| compound | symmetry | system | method | remark | result |
|---|---|---|---|---|---|
| Rb atom dissolved interstitially in amorphous SiO2 | - | net charge +1, Fermi energy at midgap, cell average over ground-state sites | DD-PBE0 on r2SCAN geometries | not checked against measurements; a learned potential made the glass | solution energy relative to an isolated Rb atom -3.73 eV |
| 180° ferroelectric domain wall lying in the (10-10) plane of wurtzite AlP | - | zigzag polarity inversion boundary (IDB*) | HSE06 on r2SCAN+rVV10 geometries | not checked against measurements; small changes of the gap are unreliable | computed bandgap (of a single domain, on the supercell's k-mesh) 2.7 eV; computed bandgap (with the walls, on the supercell's k-mesh) 2.7 eV; upward shift of the valence band top from its single-domain position 0.01 eV; ΔE_CBM (vs. single domain) -0.02 eV |
| W(110) (clean) vs. a-SiO2 (4.1 OH nm⁻²) | - | initial uptake of HfCl4 after the inhibitor (dimethylamino)trimethylsilane (100 Pa; a layer with a one-molecule gap in each cell wherever it stays), at 10 Pa precursor | transition-state theory on r2SCAN+rVV10 (no better than guessing on published processes) | this method missed its lab check on sticking probabilities; first steps on ideal surfaces, not a film's selectivity; one patch of a glass that a learned potential made; the slab has a lower form; this approach missed its lab check on selectivity; uptake on SiO2 may be too high; uptake on W(110) may be too high | log10 uptake rate on W(110) minus log10 uptake rate on SiO2 at 150 °C 1.5; log10 uptake rate on W(110) minus log10 uptake rate on SiO2 at 250 °C 2.0 |
| reaction SiOC(CH3)(CHC(CH3)(O))* → acac* + Si* on Ru/Si-terminated CsCl-type RuSi(110) | - | acac: acetylacetonate | harmonic transition-state theory on optB88-vdW//rev-vdW-DF2 | the same calculation in rev-vdW-DF2 missed its lab check on barriers | log₁₀ of the forward rate constant kf (s⁻¹) at 200 °C 4.7; log₁₀ of the forward rate constant kf (s⁻¹) at 300 °C 6.0; log₁₀ of the forward rate constant kf (s⁻¹) at 400 °C 7.0; log10 of the reverse reaction rate per site in s⁻¹ at unit coverages and 300 °C 10.4 |
| amorphous oxide with a metal composition of In:Ga:Zn = 10:1:1 | - | Ga atom (bonded to 4 O; 3.60 Å from the defect) at an O vacancy holding two H (charge 0; as two H on metals; the missing O was bonded to 2 In, 1 Ga and 1 Zn; nearest metals Ga at 2.2 Å, Zn at 2.2 Å, In at 2.2 Å, In at 2.3 Å and In at 3.6 Å) | r²SCAN | such values missed their lab check; a learned potential made the glass | quadrupole interaction constant C_Q of the ⁷¹Ga nucleus -15.0 MHz; quadrupolar asymmetry 0.81 |
| self-trapped hole center in the peroxide configuration (q = +2) in amorphous In-Ga-Zn oxide (2:1:2 cation ratio) | - | on atoms within a few Å of an O site at the top of the valence band, originally bonded to Ga at 1.90 Å, Zn at 1.94 Å, Zn at 2.04 Å, In at 2.11 Å, Fermi level at the conduction band minimum, against the perfect film | DD-PBE0 | a learned potential made the glass; not checked against measurements, and a related check on crystals missed; one site in one model; includes a lasting rearrangement of the glass | charged-state formation energy (q = +2) 3.97 eV |
| F on O's site in amorphous In-Ga-Zn oxide (In:Ga:Zn = 1:3:2) | - | at an O site originally bonded to Ga at 1.86 Å, Ga at 1.87 Å, Ga at 2.19 Å, In at 2.30 Å, Fermi level at the conduction band minimum, against ½F2 and ½O2 | r²SCAN | a learned potential made the glass; not checked against measurements; one site in one model; the ion has left its site, so it's more like an interstitial near a neutral vacancy | charged-state formation energy (q = -1) 0.26 eV |
| amorphous oxide with a metal composition of In:Ga:Zn = 2:1:1 | - | Zn atom (bonded to 4 O; 3.27 Å from the defect) at interstitial H (charge -1; as a hydroxyl; nearest metals Ga at 2.4 Å, In at 2.7 Å, In at 2.9 Å, Zn at 2.9 Å and In at 3.1 Å) | r²SCAN | such values missed their lab check; a learned potential made the glass; the structure isn't a minimum in HSE06; it may ionize in a larger cell; metals trap two of the electrons, and in HSE06 such forms are almost never as stable as charge +1; includes a lasting rearrangement of the glass | ⁶⁷Zn quadrupolar coupling constant C_Q 25.0 MHz; quadrupolar asymmetry 0.78 |
| m-hafnia | - | interstitial Cu neighboring a substitutional Si impurity at the Hf site (Cu(i)–Si(Hf)), minimum-energy configuration at every charge state | HSE06 | not checked against measurements | (+1/+2) defect level above the top of the valence band 2.58 eV; ∂(ε(+2/+1) − E_VBM)/∂P -7 meV/GPa; d[EC − ε(+2/+1)]/dP 7 meV/GPa |
| hexagonal Hf5Si3 | No. 193 | after r2SCAN structural relaxation | r2SCAN + spin-orbit coupling | - | specific Sharvin conductance, (0001) plane 0.370 ×10¹⁵ S/m²; specific Sharvin conductance, (10-10) plane 0.250 ×10¹⁵ S/m²; specific Sharvin conductance, (11-20) plane 0.247 ×10¹⁵ S/m²; specific Sharvin conductance, (10-11) plane 0.350 ×10¹⁵ S/m² |
| free-standing (101)-oriented anatase TiO2 film (I41/amd, 4 cation layers thick) | - | 2×1 surface unit cell, area 39 Å², HCl adsorbed on both sides, 2 on each | LDA on r2SCAN+rVV10 geometries | not checked against measurements | surface energy per unit area (mean of both faces, relative to the crystal and free HCl at 0 K) -0.4 J/m²; binding energy per adsorbed HCl relative to the pristine film (negative for favorable binding) -1.377 eV |
| amorphous In-Ga-O with In:Ga = 3:1 | - | O atom (neighbours Ga at 1.86 Å (which has 4 O), In at 2.16 Å (5 O), In at 2.26 Å (6 O); 2.71 Å from the defect) at an O vacancy holding one H (charge -1; as H on metal; the missing O was bonded to 2 In and 2 Ga; nearest metals Ga at 2.0 Å, In at 2.2 Å, In at 2.4 Å, Ga at 2.5 Å and Ga at 3.3 Å) | r²SCAN | such values missed their lab check; a learned potential made the glass; it may ionize in a larger cell; metals trap two of the electrons, and in HSE06 such forms are almost never as stable as charge +1; includes a lasting rearrangement of the glass | ¹⁷O quadrupole coupling C_Q (eQV_zz/h) 3.90 MHz; quadrupolar asymmetry 0.18 |
| beta-silicon nitride | No. 176 | substitutional Pt impurity at the Si site (Pt(Si)), relaxed off-site Pt configuration, -4 charge state | r2SCAN + T-matrix | not checked against measurements; the defect's scattering is probably a little low; a weak resonance can come from the cell's size; this method makes the pure crystal's conductivity far too high | phonon-scattering resonance frequency f_res 2.3 THz |
| OH-terminated α-Al2O3(0001) with 15.3 bridging OH nm⁻² | - | band of the O-H stretch of hydrogen-bonded OH bonded to two Al (the higher in wavenumber of 2 such; one mode per cell) at the reacting site after the step O-H* + Hf(MeCp)2Me(OMe) → O-Hf(MeCp)2(OMe)* + CH4, in-plane cell area of 1.4 nm² | rev-vdW-DF2 | the product may have lower forms | average interatomic distance in the bonds that stretch 0.976 Å |
| Mo(110), with half a layer of O in threefold hollows (2×1) | - | surface Mo atom (bonded to O and 10 Mo, and to C of the adsorbate; 1.1 Å below the adsorbate-free surface's top heavy atom) beside intact adsorbed butanal, coverage 0.89 per nm² | r2SCAN+rVV10 | - | length of the Mo–O bond 2.06 Å; minimum Mo–Mo bond length 2.60 Å; length of the longest molybdenum–molybdenum bond 3.25 Å; Mo–C(ads) bond length 2.68 Å |
| 6-atom W cluster on the clean buckled-dimer Si(100)-p(2×2) surface | - | lowest-energy structure found, unreacted with the surface | PBEsol | the same calculation in r2SCAN+rVV10 missed its lab check; may include a change of the surface itself; an atom lies within the surface; a larger cell may hold a lower, longer shape; rests on an intact structure that is metastable against reacting with the surface | E_detach (one atom to an isolated adatom) 2.06 eV |
| dissociative electron attachment to gas-phase IrCl3Br yielding Br⁻ and IrCl3 | - | - | PBE0-D3(BJ)//ωB97X-D3(BJ) | not checked against measurements; a ground state's spin is unsure | minimum energy thermochemically required for the reaction at 0 K -1.38 eV |
| dissociation of adsorbed WBr into adsorbed W and Br on W(110) | - | - | harmonic transition-state theory on r2SCAN+rVV10//rev-vdW-DF2 | the same calculation in rev-vdW-DF2 missed its lab check on barriers | log₁₀ of the forward rate constant kf (s⁻¹) at 200 °C 9.4; log₁₀ of the forward rate constant kf (s⁻¹) at 300 °C 9.9; log₁₀ of the forward rate constant kf (s⁻¹) at 400 °C 10.3; log10 of the reverse reaction rate per site in s⁻¹ at unit coverages and 300 °C 8.3 |
| a-Ga2O3 | - | O atom (neighbours Ga at 1.92 Å (which has 4 O), Ga at 1.99 Å (5 O), Ga at 2.02 Å (5 O); 2.51 Å from the defect) at interstitial H (charge -1; as H on metal; nearest metals Ga at 1.7 Å, Ga at 1.8 Å, Ga at 2.6 Å, Ga at 3.2 Å and Ga at 3.4 Å) | LAK on r2SCAN geometries | such values missed their lab check; a learned potential made the glass; usually not the lowest form at this charge | ¹⁷O quadrupole coupling C_Q (eQV_zz/h) -3.20 MHz; quadrupolar asymmetry 0.69 |
| the gas-phase dissociative electron attachment e⁻ + Ga(MeCp)Me → GaMe + MeCp⁻ | - | - | r2SCAN-D4//ωB97X-D3(BJ) | not checked against measurements | minimum energy thermochemically required for the reaction at 0 K -0.23 eV |
| amorphous In-Ga-Zn oxide (In:Ga:Zn = 1:1:4) | - | O atom (of a hydroxyl; neighbours Ga at 1.94 Å (which has 4 O), Zn at 2.06 Å (4 O), In at 2.57 Å (6 O); H at 0.970 Å; 0.97 Å from the defect) at interstitial H (charge -1; as a hydroxyl; nearest metals Ga at 2.5 Å, Zn at 2.7 Å, In at 2.8 Å, Ga at 3.4 Å and Zn at 3.6 Å) | r2SCAN ΔSCF | a learned potential made the glass; metals trap two of the electrons, and in HSE06 such forms are almost never as stable as charge +1; includes a lasting rearrangement of the glass; without the cell's charged background, about 0.2 eV higher per unit of positive charge | core-electron binding energy shift ΔCEBE of O 1s from the O mean in the defect-free film 2.29 eV |
| (2×1)-reconstructed Si0.5Ge0.5(100) with each dimer atom capped by a single H | - | Hf atom (bonded to H and 4 Br) of intact adsorbed HfBr4, surface concentration Γ = 0.82 nm⁻² | r2SCAN ΔSCF on r2SCAN+rVV10 geometries | not checked against measurements; one random arrangement of the alloy; less sure for a transition metal in a compound | initial-state contribution to the Hf 4f7/2 core-level shift relative to Hf bonded to 4 Br in gas-phase HfBr4 -0.36 eV |
| cubic Laves phase Al2Lu | Fd-3m | r2SCAN structure | r²SCAN | - | ⟨vF⟩ 5.44 ×10⁵ m/s |
| the reaction AlH(hfac)* → AlH* + hfac* on Ir(111) | - | hfac: hexafluoroacetylacetonate | harmonic transition-state theory on rev-vdW-DF2 | this method missed its lab check on barriers; a bond is so stretched that an adsorbate may be little more than its pieces | log₁₀ of the forward rate constant kf (s⁻¹) at 200 °C -4.0; log₁₀ of the forward rate constant kf (s⁻¹) at 300 °C -1.1; log₁₀ of the forward rate constant kf (s⁻¹) at 400 °C 1.0 |
| gas-phase dissociative electron attachment e⁻ + Hf(NH2)2(NMe2) → Hf(NH2)(NMe2)⁻ + NH2 | - | - | r2SCAN-D4//ωB97X-D3(BJ) | not checked against measurements | minimum energy thermochemically required for the reaction at 0 K 4.23 eV |
| InGaZnO4 (amorphous, low density, 5.53 g/cm³) | - | Ga atom (bonded to 4 O; 2.84 Å from the defect) at interstitial H (charge +1; as a hydroxyl; nearest metals Ga at 2.4 Å, Ga at 2.5 Å, In at 2.7 Å, Ga at 2.8 Å and In at 3.5 Å) | LAK on r2SCAN geometries | such values missed their lab check; a learned potential made the glass | quadrupole interaction constant C_Q of the ⁷¹Ga nucleus -18.0 MHz |
| Ta | Im-3m | interstitial Cl, most stable site, Cl next to 6 Ta, Cl taken from Cl2 gas | RPBE on rescaled r2SCAN geometries | not checked against measurements | solution energy without ZPE correction 2.12 eV; E_sol incl. r2SCAN ZPE 2.17 eV |
| wurtzite AlN alloyed with B at 8.33% of the cation sites | - | (0001) film, 0% biaxial strain, one Al44B4N48 SQS | r²SCAN | not checked against measurements | a 3.065 Å; cell parameter c 4.913 Å |
| vacancy-compensated Mg-doped Pca2₁ ZrO2, Mg on 3.12% of cation sites and vacancies on 1.56% of O sites | - | (111) film, +2% biaxial strain, one Zr31MgO63 SQS | HSE06 on r2SCAN+rVV10 geometries | not checked against measurements | computed bandgap (counting any defect levels) 5.2 eV |
| amorphous In-Ga oxide (In:Ga = 1:1) | - | O atom (bonded to 1 In and 2 Ga; 3.80 Å from the defect) at interstitial H (charge -1; as H on metal; nearest metals In at 1.8 Å, Ga at 2.7 Å, In at 2.8 Å, Ga at 2.9 Å and Ga at 3.1 Å) | HSE06 on r2SCAN geometries | such values missed their lab check; a learned potential made the glass; usually not the lowest form at this charge | ¹⁷O quadrupole coupling C_Q (eQV_zz/h) 6.57 MHz |
| gaseous GeCl3(OCH2CF3)⁻ | - | doublet, anion of: trichloro(2,2,2-trifluoroethoxy)germane | ωB97X-D3(BJ) | - | maximum Hirshfeld Nα − Nβ on one Cl atom 0.23; Hirshfeld spin population on the 2,2,2-trifluoroethoxo ligand 0.03 |
| polar orthorhombic (Pca21) HfO2 with Al on 12.5% of the cation sites, Ti on 6.25% of the cation sites and compensating vacancies on 3.12% of the O sites | - | stress-free, one quasi-random Hf26Al4Ti2O62 cell, uniform polarization reversal through the tetragonal structure | r2SCAN+rVV10 | the polar phase is strongly distorted; includes an atom's hop to another site; the tetragonal structure is distorted | saddle-point volume per cation site 32.06 Å^3; computed bandgap (at the transition state) 3.3 eV |